Computed values

1. BiSb3SeTe5 (space group Cm, no. 8): r2SCAN+D3(BJ) (remark: doubtful: it includes the strain energy of another functional's geometry) formation energy -0.14 eV/atom
2. GaInYN3 (space group C2/m, no. 12): MACE-MPA-0 (machine-learned potential) formation energy -0.44 eV/atom
3. TaFeO4 (space group P2/c, no. 13): LAK (remark: doubtful: it includes the strain energy of another functional's geometry) formation energy -2.67 eV/atom
4. rock-salt HfN (space group Fm-3m): GGA-PBE (remark: doubtful) formation energy -1.68 eV/atom [measured: formation enthalpy -369.4 kJ/mol (NaCl type)]
5. SnYb3O (space group Pm-3m, no. 221): SevenNet-l3i5 (machine-learned potential) formation energy -1.79 eV/atom
6. NbHfCN (space group R3m, no. 160): PET-OMat-S (machine-learned potential) formation energy -1.13 eV/atom
7. V3CN2 (space group R32): GGA-PBE (remark: doubtful: it includes the strain energy of another functional's geometry) formation energy -0.75 eV/atom
8. Sn2Cs2Cl5Br (space group Cmmm, no. 65): PET-OMAD-S (machine-learned potential) formation energy -1.46 eV/atom
9. ScLaB2O6 (space group R-3, no. 148): SCAN (remark: doubtful: it includes the strain energy of another functional's geometry) formation energy -3.38 eV/atom
10. WZrC2 (space group P-6m2, no. 187): DFT-LDA formation energy -0.50 eV/atom
11. beta-Ge3N4 (space group P63/m): GGA-PBE (remark: doubtful: it includes the strain energy of another functional's geometry) formation energy 0.00 eV/atom [measured: Ge3N4 (phase not stated): formation enthalpy -65.3 kJ/mol (298 K)]
12. GaIn2Se3 (space group Immm, no. 71): GGA-PBE formation energy -0.41 eV/atom